According to TASK, tetragonal MgCdPb$_{2}$Sb$_{4}$ (I$\bar{4}$, #82) has a density of states within about 0.2 eV of the Fermi energy of 0.020 states/eV per atom.
At the GGA-PBEsol level, trigonal In$_{4}$Ga$_{2}$As$_{3}$Sb$_{3}$ (P3m1, #156) (-0.5% strain applied along the [1$\bar{1}$00] axis) shows a lowest zone-center optical phonon frequency (negative if imaginary) of 23.63 cm-1.
At the GGA-PBEsol level, tetragonal CaRhCoP$_{2}$ (I$\bar{4}$m2, #119) shows a lowest zone-center optical phonon frequency (negative if imaginary) of 139.2 cm-1.
According to PET-OMAD-S (machine-learned potential), D03 Cu$_{3}$Al (remark: without LO-TO splitting) has a highest-frequency Γ mode without LO–TO splitting of 290 cm-1.